{"compound": "SrB2CrO6", "space_group": "P-1, No. 2", "method": "PBE+U", "net magnetization [μ_B/atom]": 0.2}
{"compound": "Zr2WTiO8", "space_group": "Pm, No. 6", "method": "r2SCAN+rVV10", "net magnetization [μ_B/atom]": 0.2}